[r2SCAN+rVV10] Ca₄SiGeO₈ (Cmmm) (remark: doubtful: it includes the strain energy of another functional's geometry): enthalpy of formation = -3.04 eV/atom
[r2SCAN] CuAl2PSe2 (I-4m2): direction-averaged hole mass m_h (harmonic mean) = 0.547 m0
[PBEsol] TaNb₂Si₆ (P1): DOS within ~0.4 eV of E_F = 0.321 states/eV per atom, energy difference ΔE with respect to the C222 ordered configuration = 0.076 meV atom⁻¹
[LDA] C₇H₅Cl₂NO₂ (P-1), lattice parameters set to C₇H₅Br₂NO₂ values: direction-averaged hole mass m_h (harmonic mean) = 3.644 m0
[MACE-MPA-0 (machine-learned potential)] Y₃PdCd₂ (P-3m1): minimum optical phonon frequency ω_min at the Γ point (imaginary modes negative) = 29.99 cm^-1
[MACE-MPA-0 (machine-learned potential)] CaPd4O8 (R-3m), +1.5% biaxial strain in the (0001) plane: total energy per atom referenced to zero strain = 4.934 meV atom⁻¹, mean in-plane stress σ_∥ (positive = tensile) = 3.654 GPa
[LDA] calcium indate (R-3m): enthalpy of formation = -2.27 eV/atom
[SevenNet-0 (machine-learned potential)] Ga4Al4P5As3 (Pmm2), at 2 GPa: cell volume per atom = 21.2 Å3/atom
[HSE06] Hf3Zr2MnGaSb2 (Amm2), spins alternating (100) planes: cell volume per atom = 21.6 Å3/atom
[LDA] Zn₅SeTe₄ (Cm), +3% strain applied along the [001] axis: m_e* = 0.08 m0
[PBEsol+U+SOC] NaGdRuH6 (F-43m): net spin moment = 0.77 μB/atom
[r2SCAN] high-pressure clinoenstatite (MgSiO3) (C2/c), +5.4% shear strain between [001] and [010] (remark: doubtful): direction-averaged hole mass m_h (harmonic mean) = 2.648 m0
[HSE06+D3(BJ)] TaNbSe (Imma): DOS within ~0.4 eV of E_F = 0.476 states/eV per atom
[PBEsol] CaSnS2 (P4/nmm), started as Pmn21: enthalpy of formation = -1.31 eV/atom
[r2SCAN] CsTcCl₆ (R-3m): DOS within ~0.2 eV of E_F = 1.282 states/eV per atom
[rVV10] iron(III) bromide (R-3): calculated lowest direct band-gap energy E_dir = 0.409 eV
[PBEsol] AgSn₂InTe₄ (P2/m): DOS within ~0.4 eV of E_F = 0.370 states/eV per atom
[r2SCAN] CaCdCu₄O₆ (Pmm2), under biaxial strain of +0.5% in the (001) plane: R at 589 nm = 18.40 %, n at 589 nm = 1.910, Im(ñ) at 589 nm = 0.946, n at 193 nm = 1.803, Im(ñ) at 193 nm = 0.921
[LDA] BaAlBr6 (Fm-3m), at 6 GPa: cell volume per atom = 35.7 Å3/atom
[RS-DDH] Pb₂TiO₄ (I4/mmm): calculated E_g = 2.34 eV
[HSE06] Mn₂V₃GaS₈ (R-3m) (remark: not the ground state): enthalpy of formation = -1.22 eV/atom
[HSE06] alpha-UH₂O₄, under biaxial strain of +2% in the (100) plane (remark: doubtful): m_e* = 4.01 m0
[MACE-MPA-0 (machine-learned potential)] VNb5Sn2 (P-4m2): enthalpy of formation = -0.17 eV/atom
[PET-MAD-S 1.6 (machine-learned potential)] MgHg₄S₄Se (Imm2): enthalpy of formation = -0.51 eV/atom